first intermediate in the aqueous cleavage of the Si-Si bond of SiH2(OH)-SiH2BH3⁻ (a cluster model of boron-doped silicon) by OH⁻, 3 further explicit waters, etchant at 1 mol/L, associative path; at this point: adduct by ωB97M-V/SMD//B3LYP-D4 (remark: continuum solvation is poor at so high a charge) => Si-Si Wiberg bond order (bond to the leaving group) 0.95, intrinsic atomic orbital partial charge on the central silicon atom 0.83 e, IAO-derived partial atomic charge on the Si being displaced 0.25 e
SiCl<sub>2</sub>N(CH<sub>3</sub>)<sub>2</sub>* → SiClN(CH<sub>3</sub>)<sub>2</sub>* + Cl* step on the Si-terminated PtSi(011) slab (axes b < a < c) by harmonic transition-state theory on r2SCAN+rVV10//rev-vdW-DF2 (remark: the same calculation in rev-vdW-DF2 missed its lab check on barriers) => lg(k<sub>fwd</sub>/s⁻¹) at 200 °C 6.4, lg(k<sub>fwd</sub>/s⁻¹) at 300 °C 7.6, lg(k<sub>fwd</sub>/s⁻¹) at 400 °C 8.5, base-10 logarithm of the per-site reverse rate constant in s⁻¹ at 300 °C and unit coverages 3.0
reaction Rh(Me-amd)(CO)2(g) + 5/4 O2(g) → Rh(s) + 2 HCN(g) + 3 CO(g) + CH4(g) + 3/2 H2O(g), Me-amd: N,N'-dimethylacetamidinate by ωB97M(2) with measured sublimation enthalpies (remark: the same calculation in ωB97M-V missed its lab check) => ΔH(298 K) of reaction -2.54 eV
one Mn atom on a free-standing octahedral (1T) TiS<sub>2</sub> monolayer missing one S atom from the upper face and a nearest S atom from the lower face by r2SCAN+rVV10 (remark: this method missed its lab check; includes a lasting relaxation of the sheet; the empty opening is metastable) => E<sub>b</sub> at the lowest-energy site, relative to the free atom (positive = bound) 3.25 eV, transition-state energy for penetration relative to the free atom -2.16 eV, E<sub>f</sub> at the lowest-energy site (μ_Mn = bulk Mn) 0.20 eV, transition-state energy for passing through the sheet, relative to bulk Mn 1.29 eV, energy change from an adatom on the pristine sheet to the most stable site 0.30 eV, energy difference between the penetration transition state and an adatom on the pristine sheet, positive if the transition state is higher 1.39 eV